DFT results

HfZr3SSe7 (space group P3m1)
functional: r2SCAN+rVV10
hole mass (harmonic mean over directions): 0.291 m_e

YMoN3 (space group Ama2)
functional: GLLB-SC
hole mass (harmonic mean over directions): 0.907 m_e

In2GaAlSb2P2 (space group P1)
functional: DFT-PBEsol
hole mass (harmonic mean over directions): 0.106 m_e
shear modulus (Hill average): 31.46 GPa
Young's modulus (Hill average): 80.34 GPa
highest zone-centre vibration of the computed cell: 411.3 cm⁻¹
energy of mixing from In2GaAlP4 and In2GaAlSb4 in the I-4 structure: 25.08 meV/atom
Poisson's ratio (Hill average): 0.277

ZnGeN2 (space group I-42d)
functional: WC
hole mass (harmonic mean over directions): 0.390 m_e

Ag2HfBr6 (space group P-31m)
functional: rVV10
remark: doubtful
hole mass (harmonic mean over directions): 1.188 m_e

SrZn2Cl2F4 (space group Cm)
functional: AM05
remark: doubtful
hole mass (harmonic mean over directions): 2.788 m_e

In3GaAl2P6 (space group P-4m2)
functional: DFT (r2SCAN)
hole mass (harmonic mean over directions): 0.258 m_e

MgAs2 (space group I4122)
functional: DFT-PBEsol
hole mass (harmonic mean over directions): 0.243 m_e
shear modulus (Hill average): 16.30 GPa
Young's modulus (Hill average): 43.21 GPa
elastic constant C11: 46.33 GPa
elastic constant C12: 37.25 GPa

K3HF2 (space group P-3m1)
functional: hybrid DFT (HSE06)
remark: doubtful
hole mass (harmonic mean over directions): 3.837 m_e

SrGa2P2 (space group R-3m)
functional: r2SCAN+SOC
hole mass (harmonic mean over directions): 0.139 m_e

GaAl6BN8 (space group F-43m)
functional: TASK
remark: doubtful
hole mass (harmonic mean over directions): 0.698 m_e

magnesium tin nitride (space group I-42d)
functional: DFT (LDA)
hole mass (harmonic mean over directions): 0.353 m_e